Calculated properties

## α-quartz silicon dioxide in P3_221, carbon–sulfur complex (C_O–S_O), net charge 0 e
r2SCAN results
remark: such values missed their lab check
initial-state O 1s binding-energy shift from the perfect crystal (one atom 3.5 Å from the defect's centre): 0.31 eV
initial-state O 1s binding-energy shift from the perfect crystal (one atom 3.6 Å from the defect's centre): -0.10 eV
initial-state O 1s binding-energy shift from the perfect crystal (one atom 3.9 Å from the defect's centre): 0.23 eV
initial-state O 1s binding-energy shift from the perfect crystal (one atom 4.0 Å from the defect's centre): 0.36 eV
initial-state O 1s binding-energy shift from the perfect crystal (one atom 4.1 Å from the defect's centre): 0.43 eV
initial-state O 1s binding-energy shift from the perfect crystal (one atom 4.6 Å from the defect's centre): 0.45 eV

## monoclinic hafnia, interstitial copper (Cu_i), net charge -1 e
r2SCAN results
remark: such values missed their lab check
initial-state O 1s binding-energy shift from the perfect crystal (one atom 2.9 Å from the defect's centre): -0.50 eV
initial-state O 1s binding-energy shift from the perfect crystal (one atom 3.0 Å from the defect's centre): -0.14 eV
initial-state O 1s binding-energy shift from the perfect crystal (one atom 3.2 Å from the defect's centre): -0.12 eV
initial-state O 1s binding-energy shift from the perfect crystal (one atom 4.3 Å from the defect's centre): -0.44 eV

## alpha-Al2O3 in R-3c, C on Al's site next to Mg on Al's site, charge 0
r2SCAN results
remark: such values missed their lab check
initial-state O 1s binding-energy shift from the perfect crystal (one atom 0.9 Å from the defect's centre): 2.19 eV
initial-state O 1s binding-energy shift from the perfect crystal (one atom 1.9 Å from the defect's centre): 2.47 eV
initial-state O 1s binding-energy shift from the perfect crystal (one atom 2.0 Å from the defect's centre): -0.33 eV
initial-state O 1s binding-energy shift from the perfect crystal (one atom 2.2 Å from the defect's centre): -0.39 eV
initial-state O 1s binding-energy shift from the perfect crystal (one atom 2.7 Å from the defect's centre, the lower in value of 2 sorts there): -0.24 eV
initial-state O 1s binding-energy shift from the perfect crystal (one atom 2.7 Å from the defect's centre, the higher in value of 2 sorts there): 2.61 eV